Calculated properties

r2SCAN predicts that a neutral Zr vacancy in Heusler Cu2ZrAl [Fm-3m] (Zr-rich) has an unrelaxed defect formation energy of 2.51 eV and a ΔM_tot of 0.0 Bohr magnetons. r2SCAN with HSE06 band edges gives F on Se's site in MgZn3Se4 [P-43m] a trap level Et − Ev (+1/-1) of 2.20 eV and a trap depth Ec − Et (+1/-1) of 0.43 eV. r2SCAN+rVV10 with HSE06 band edges predicts that a Hg antisite on the Mg site in MgHg2S3 [Cmc2_1, #36] (in the growth that favours it most) has a defect formation energy at the valence band maximum (q = +3) of 0.52 eV, a defect formation energy at the valence band maximum (q = +2) of 0.52 eV and a defect formation energy at the valence band maximum (q = 0) of 0.06 eV. r2SCAN with HSE06 band edges predicts that a F dopant on a S site in CuZn3InS5 [P1, #1] (site 1a at 0.37 0.2 0.4, in the growth that favours it most) (remark: further charges may be stable) has a midgap formation energy of 1.25 eV. r2SCAN+rVV10 predicts that LaCrSb3(010) [Pbcm, #57] (terminated by half a layer of La2Sb2, with 2 Cr beneath) has a WF of 3.90 eV. r2SCAN gives a dilute Cu solute in Ni2Ta9S6 [P-62m] (remark: it replaces Ni; with a chemical potential of -0.58 eV for the replaced atom) an impurity solution energy relative to its pure element of 0.18 eV. r2SCAN predicts that a neutral Ga vacancy defect in Y2Rh4GaSi3 [P-4m2, #115] (Ga-rich) has an E_form of 0.26 eV. r2SCAN gives NaLuP2S6(101) [P-1, #2] (S-terminated, with S and S beneath, from the bulk band edges) an ionization potential of 6.26 eV. r2SCAN+rVV10 with HSE06 band edges gives interstitial La in La3Cu3Bi4 [I-43d, #220] (in the growth that favours it most) (remark: further charges may be stable) a midgap formation energy of 6.20 eV. r2SCAN with HSE06 band edges gives a S dopant on a P site in AlSiP3 [Pnma, #62] (site 4c at 0.11 0.25 0.09, in the growth that favours it most) a midgap formation energy of 0.66 eV. r2SCAN with HSE06 band edges predicts that a Li dopant on a Be site in MgBeO2 [Pna2_1, #33] (remark: further charges may be stable) has an acceptor ionization energy (0/-1) of 2.05 eV and a trap depth Ec − Et (0/-1) of 4.50 eV. r2SCAN with HSE06 band edges gives Ag vacancy in Ag3AsS4 [Pmn21] (site 4b at 0.23 0.31 0.46, in the growth that favours it most) a midgap formation energy of 0.42 eV. r2SCAN predicts that the (111) surface of Sc3MgO [Pm-3m] (ending in half a plane of O over Sc3Mg) has an O surface-atom displacement along the outward normal, referenced to the slab center of -0.51 angstrom. HSE06 predicts that a Mg dopant on a Zn site next to a N dopant on an O site in zincite (ZnO) (remark: the host may rearrange around Mg_Zn–N_O(+3)) has a M_tot (q = +3) of 2 Bohr magnetons. r2SCAN+rVV10 predicts that Ba3ScBi3(010) [P2_1/c, #14] (Bi-terminated, with Ba, half a layer of Ba, half a layer of Ba and ScBi2 beneath, from the bulk band edges) has an electron affinity of 2.31 eV. r2SCAN with HSE06 band edges gives a Cr dopant on a Sc site in ScAlO3 perovskite [Pnma, #62] an unpaired-spin count for q = +3 of 0.00, an unpaired-spin count for q = +2 of 1, an unpaired-spin count for q = +1 of 2, an unpaired-spin count for q = 0 of 3, an unpaired-spin count for q = -1 of 4 and an unpaired-spin count for q = -2 of 5. r2SCAN+rVV10 gives BiGeTe3(10-12) [P-31m, #162] (Te-terminated, with Te, BiGe, Te and Te beneath) a Te surface-atom displacement along the outward normal, referenced to the slab center of -0.07 angstrom. r2SCAN predicts that LaRh3(10-11) [R-3m, #166] (La-terminated, with Rh beneath and, on the other side, Rh-terminated, with La beneath) has a γ_avg of 1.67 J/m^2 and an average isotropic surface stress (positive = tensile) of 2.5 N/m. HSE06 gives BaGa(BO3)F2(10-10) [P6_3/m, #176] (terminated by half a layer of Ba, with O beneath, from the bulk band edges) an electron affinity of 0.07 eV. r2SCAN predicts that RbHg2(101) [Imma, #74] (terminated by 2 Hg, with Rb beneath) has a Hg surface-atom displacement along the outward normal, referenced to the slab center of -0.08 angstrom. r2SCAN+rVV10 with HSE06 band edges predicts that an O vacancy defect in C16H12N2O8 [P-1, #2] (site 2i at 0.31 0.17 0.72) (remark: Its formation energy is below zero at every Fermi level, so either the crystal takes up this defect in bulk, or a competing phase that would limit it isn't listed) has a trap level Et − Ev (+1/0) of 0.68 eV and a donor ionization energy (+1/0) of 2.56 eV. r2SCAN predicts that a Nb dopant on a Sn site next to a Sn vacancy defect in cassiterite (SnO2) (remark: the host may rearrange around Nb_Sn–v_Sn(0); Nb_Sn–v_Sn can rearrange into a lower defect) has a metastable acceptor ionization energy (0/-1) of 0.99 eV. r2SCAN gives KCa(NH2)3(010) [P2_1/c, #14] (H-terminated, with KNH3 beneath) a scalar surface stress ½ Tr f (positive if tensile) of 0.2 N/m. HSE06 predicts that a Li dopant on a Mg site next to a Sc dopant on a Mg site in MgO [Fm-3m, #225] has a trap level Et − Ev (+1/0) of 0.02 eV and a donor ionization energy (+1/0) of 6.52 eV. HSE06 predicts that a Se vacancy defect in HgGa4P4Se [R3m, #160] (remark: further charges may be stable) has a trap level Et − Ev (+2/0) of 0.14 eV, a trap depth Ec − Et (+2/0) of 1.50 eV, a trap level Et − Ev (0/-2) of 1.03 eV and a trap depth Ec − Et (0/-2) of 0.61 eV. r2SCAN+rVV10 gives a chemically disordered alloy of CdxTi1−xS (x = 0.938) [P6_3mc, #186] a heat of mixing of 21.0 meV per atom, a mixing enthalpy interaction parameter of 0.716 eV per shared site, a total spin moment per atom of 0.06 μB per atom, a mass per unit volume of 4.68 g/cm^3 and a volume in excess of the Vegard's law prediction of 1.4 %. r2SCAN with HSE06 band edges gives a N vacancy defect in BaMg3TiN4 [Cm, #8] (site 2a at 0.62 0 0.37) (remark: further charges may be stable) an unpaired-spin count for q = +3 of 0.00, an unpaired-spin count for q = +2 of 1, an unpaired-spin count for q = +1 of 0.00 and an unpaired-spin count for q = 0 of 1. r2SCAN predicts that La5Zn2Sn(100) [I4/mcm, #140] (terminated by 2 La, with Zn beneath) has a scalar surface stress ½ Tr f (positive if tensile) of 0.6 N/m. r2SCAN gives HfZrN2(10-11) [R-3m, #166] (terminated by half a layer of N, with Zr beneath and, on the other side, terminated by half a layer of N, with Hf beneath) a γ_avg of 2.28 J/m^2 and an average isotropic surface stress (positive = tensile) of 1.1 N/m. r2SCAN predicts that Cu2CdGeSe2S2(010) [Fmm2, #42] (terminated by half a layer of Cu, with Se beneath) has a scalar surface stress ½ Tr f (positive if tensile) of 0.1 N/m. r2SCAN gives Mg(ClO4)2(011) [P2_1/c, #14] (O-terminated, with half a layer of O, Cl and 2 O beneath, from the bulk band edges) an ionization potential of 9.65 eV. r2SCAN+rVV10 gives ZnMn2Te4(111) [Fd-3m, #227] (terminated by half a layer of Mn, with Zn beneath) a surface formation energy of 0.57 J/m^2.